Computed values

## MoTi₄N₅ (I4/m, #87), neutral V_N defect, N-rich
r2SCAN results
E_f: 1.39 eV

## IrIn₁₉Bi₁₂O₄₈ (R3̄, #148)
HSEsol results
magnetization M: 0.00 μB/atom

## Ga₄ZnCo₂Ge (Pm, #6), (111̄) surface plane, no spin
r2SCAN+rVV10 results
surface energy: 1.27 J/m2

## Zn₄Pt₄NiMg (P1̄, #2), (001) surface plane, slab: large
RPBE results
adsorption energy of atomic hydrogen at the GGA-RPBE level: -0.43 eV
adsorption energy of atomic sulfur at the GGA-RPBE level: -0.98 eV
hydrogen adsorption energy minus sulfur adsorption energy calculated with the RPBE functional: 0.55 eV

## MoBeN₂ (R3m, #160)
r2SCAN results
cell volume per atom: 8.8 Å³ per atom

## ordered Mg₀.₅Zn₀.₅Al₂As₂Te (Pmn2₁, #31)
HSE06 results
theoretical smallest valence-to-conduction band separation at the same k-point: 2.32 eV

## WMgYO₅ (Pbam, #55)
r2SCAN results
ΔH_f: -2.97 eV atom⁻¹

## AlGaFeSe₄ (P3m1, #156), neutral V_Ga defect
r2SCAN results
change in net magnetic moment per vacancy: 0.43 μ_B